Simulation summary

Al$_{3}$NiRu$_{2}$ [P4/mmm] was studied in HSE, where its formation energy equals -0.85 eV/atom. Hg$_{4}$PbS$_{4}$Se [R3m] was studied in GGA-PBEsol, where its formation energy equals -0.20 eV/atom. Within r²SCAN, B$_{2}$VW [Amm2] (at 10 GPa) is found to have a lattice constant a of 2.998 Å, a lattice constant b of 3.074 Å, a lattice constant c of 8.148 Å, a density of 11.34 g/cm³, a mean distance to the nearest neighbour of 2.031 Å and a mean distance from the W site to its 7 nearest neighbours of 2.293 Å. wurtzite SZn was studied in r²SCAN, where its theoretical smallest direct gap equals 2.778 eV. In experiments on it, the band gap is 3.91 eV (2H, 2 K, gap at Gamma). Within GGA-PBEsol, GaInSSe [Pmn2$_{1}$] is found to have a hole mass (harmonic mean over directions) of 0.453 m_e, a shear modulus (Hill average) of 22.94 GPa, a Young's modulus (Hill average) of 55.68 GPa, a Poisson's ratio (Hill average) of 0.213, a longitudinal speed of sound in a polycrystal of 3.419 km/s and a transverse speed of sound in a polycrystal of 2.064 km/s. Within OFR2, AlLa$_{6}$SiZn$_{4}$ [I4/mmm] is found to have a density of states within about 0.4 eV of the Fermi level of 0.855 states/eV per atom. IrSiTa [F$\bar{4}$3m] was studied in BLYP, where its lowest optical phonon at the zone centre (negative if imaginary) equals 181.4 cm⁻¹. Within GGA-PBEsol, NTi$_{6}$ [P$\bar{3}$1m] (biaxially strained by +0.5% in the (0001) plane) is found to have a density of states within about 0.2 eV of the Fermi level of 0.891 states/eV per atom, an energy relative to the unstrained cell of 0.626 meV/atom and a mean in-plane stress, positive in tension of 1.305 GPa. Within rSCAN, CaInNY$_{2}$ [P4/mmm] is found to have a formation energy of -1.14 eV/atom. Within LDA (VWN), AgAu$_{2}$Mg$_{3}$ [P4/mmm] (constrained to the Mg$_{3}$Ir$_{2}$Ag lattice) is found to have a density of states within about 0.2 eV of the Fermi level of 0.254 states/eV per atom. CGeSi$_{10}$ [P3m1] (-3% biaxial (0001) strain at constant perpendicular cell length) was studied in r²SCAN, where its energy relative to the unstrained cell equals 27.34 meV/atom and its mean in-plane stress, positive in tension equals -8.271 GPa. CuLaPdZn [R3m] was studied in GGA-PBEsol, where its theoretical band gap equals 0.00 eV. CuPtSc [I4mm] was studied in rev-vdW-DF2, where its theoretical band gap equals 0.00 eV. Within PET-OMat-S (machine-learned potential), AuMoTa [Cmmm] is found to have a volume of 17.0 Å³/atom. Within CAM-B3LYP, PbLaNaSeTe2 [Cmcm] is found to have a theoretical smallest direct gap of 4.595 eV. Within r²SCAN, O$_{6}$PbSrTi$_{2}$ [Pmm2] is found to have a theoretical band gap of 2.47 eV. In the lab, Pb0.5Sr0.5TiO3 (alloy) shows an optical gap of 3.55 eV (film).